Calculated properties

| Compound | Space group | Theory | Result |
|---|---|---|---|
| RbAgV2Se4 | R-3m | r2SCAN | largest atomic magnetic moment 1.89 μ_B; magnetisation μ0M 0.00 T; E(lowest non-FM order) − E(FM) 0.0 meV per magnetic atom |
| Ba3CaRu2O9 | P-3m1 | r2SCAN | largest atomic magnetic moment 1.41 μ_B; magnetisation μ0M 0.00 T; E(lowest non-FM order) − E(FM) -135 meV per magnetic atom |
| hexagonal LuMnNi4 | P6_3mc | r2SCAN | largest atomic magnetic moment 4.06 μ_B; magnetisation μ0M 0.85 T; unsigned degree of spin polarisation at EF 56 %; E(lowest non-FM order) − E(FM) 30 meV per magnetic atom |
| trigonal Ag3Cr2F12 | P-3 | r2SCAN+U | largest atomic magnetic moment 2.22 μ_B; magnetisation μ0M 0.10 T |
| cubic LiCo2Sn | Fm-3m | r2SCAN | largest atomic magnetic moment 1.50 μ_B; magnetisation μ0M 0.00 T; unsigned degree of spin polarisation at EF 0.0 %; E(lowest non-FM order) − E(FM) -114 meV per magnetic atom |
| orthorhombic TiOF | Cmmm | r2SCAN+rVV10 | largest atomic magnetic moment 0.70 μ_B; magnetisation μ0M 0.00 T; E(lowest non-FM order) − E(FM) -44 meV per magnetic atom |
| AgPbF6 | P-1 | PBE | largest atomic magnetic moment 0.50 μ_B; magnetisation μ0M 0.00 T; E(lowest non-FM order) − E(FM) -11 meV per magnetic atom |
| orthorhombic Al2CrO4 | Imma | r2SCAN+U+rVV10 | largest atomic magnetic moment 3.04 μ_B; magnetisation μ0M 0.00 T; E(lowest non-FM order) − E(FM) -119 meV per magnetic atom |